Calculated properties

compound  space group  theory  remark  energy of mixing from LiAg3TiSe4 and LiAg3TiS4 in the P-43m structure [meV/atom]
LiAg₃TiSeS₃  R3m, No. 160  hybrid DFT (HSE06)  doubtful: it includes the strain energy of another functional's geometry  0.015
LiAg₃TiSe₂S₂  Cmm2, No. 35  DFT (LDA)  doubtful: it includes the strain energy of another functional's geometry  -1.582